First-principles data

Co2FeSi (space group Fm-3m), +1.5% biaxial strain in the (001) plane by PET-OMat-S (machine-learned potential) -> cell volume per atom 11.2 A^3/atom
Rb2ThAu2Se4 (space group C2/m, No. 12), keeping the Rb2ThAu2Te4 lattice by r2SCAN -> lowest zone-center optical phonon frequency (negative if imaginary) 17.27 cm⁻¹, ε∞ (isotropic average) 5.171, n∞ (orientational average) 2.274
MoNbV4 (space group F-43m) by PBEsol (remark: without LO-TO splitting) -> ω_max(Γ) 411 cm⁻¹
VMo2CrO6 (space group R3), at 4 GPa by PBEsol -> cell volume per atom 9.5 A^3/atom
InGa2AlAs4 (space group Amm2) by PBEsol on HSE06 bands + SOC -> orientation-averaged electron mobility at 300 K 4815 cm² V⁻¹ s⁻¹, directionally averaged hole mobility at 300 K 333.1 cm² V⁻¹ s⁻¹
Pb2CdSe2Te (space group P-3m1) by PET-MAD-S 1.6 (machine-learned potential) -> shear modulus (VRH average) 18.92 GPa, isotropic Young's modulus in the Voigt–Reuss–Hill (VRH) scheme 50.32 GPa, elastic constant C11 68.20 GPa, elastic constant C12 39.48 GPa, elastic constant C13 38.39 GPa, elastic constant C33 74.32 GPa
Pt2Se3Te (space group P3m1), at 2 GPa by rVV10 -> lowest zone-center optical phonon frequency (negative if imaginary) 40.43 cm⁻¹
ordered Sc0.5In0.5N (space group R-3m, No. 166), at 9 GPa by DD-RSH-CAM -> calculated direct gap Eg,dir 3.968 eV
Co2AgSn4 (space group R-3m, No. 166) by PBEsol -> bulk modulus B0 104 GPa
TaV2W3C3 (space group P3m1) by r2SCAN -> average DOS within approximately ±0.2 eV of the Fermi level 0.386 states/eV per atom
SbB4P3As2 (space group R3m, No. 160), at 6 GPa by r2SCAN -> lowest zone-center optical phonon frequency (negative if imaginary) 44.27 cm⁻¹
BeHg3TeS3 (space group R3m, No. 160) by SOGGA -> electron effective mass m* 0.08 m₀